According to HISS, NaAuZn2Sn in I4mm has a lowest optical-branch frequency at the BZ center (negative for an imaginary mode) of 72.27 cm^-1. According to hybrid DFT (HSE06), VPd₂Au in P4/mmm (remark: without LO-TO splitting) has an ω_max(Γ) of 266 cm^-1. According to rVV10, WHfS₄ in P6̄m2 has a lowest optical-branch frequency at the BZ center (negative for an imaginary mode) of 19.89 cm^-1. At the TPSS level, BaMgAlSn₂ in I4̄m2 shows a near-Fermi-level density of states (DOS, window half-width ≈ 0.2 eV) of 0.397 states/eV per atom. According to PBEsol+D3(BJ), Ga₄TeSeS₂ in Cm (remark: doubtful: it includes the strain energy of another functional's geometry) has a heat of formation of -0.5 eV/atom. According to r²SCAN+D3(BJ), gray selenium (under uniaxial strain of +1.5% in the [11̄00] direction, other dimensions fixed) (remark: doubtful: it relaxed to a cell whose proportions differ from the given one's by over 8%; without LO-TO splitting) has an ω_max(Γ) of 237 cm^-1. In experiments on unstrained Se (trigonal, P3121), the highest zone-centre phonon is 29.5 meV (A1 mode, Raman). According to DFT (r2SCAN), MgCuP in P4/nmm has a hole conductivity effective mass (directional harmonic mean) of 0.197 m0. According to hybrid DFT (HSE06), TaGeAs in I4mm has a near-Fermi-level density of states (DOS, window half-width ≈ 0.2 eV) of 0.324 states/eV per atom, an average Fermi velocity of 8.588 10⁵ m/s, a Voigt–Reuss–Hill shear modulus of 109.8 GPa, a modulus of elasticity (Hill average) of 267.8 GPa, a C11 of 267.2 GPa and a C12 of 128.7 GPa. According to HSEsol, ScNb₂B₆ in P6/mmm has a lowest optical-branch frequency at the BZ center (negative for an imaginary mode) of 246.4 cm^-1. According to DFT (PBEsol), Ag2B2SeTe3 in C2 (+3% biaxial strain in the (001) plane) has a calculated band gap Eg of 0.9 eV. At the DFT (PBEsol) level, Heusler Co₂MnGa in Fm3̄m (+1.6% axial strain in the [110] direction) shows a net magnetic moment μ of 1.0 μ_B/atom. In the lab, unstrained Co2MnGa (cubic Heusler, Fm-3m) shows a saturation moment per atom of 1 μB. According to hybrid DFT (HSE06), Ra₂MgF₆ in I4/mmm (keeping the Ba₂MgF₆ lattice) has a calculated band gap Eg of 8.8 eV.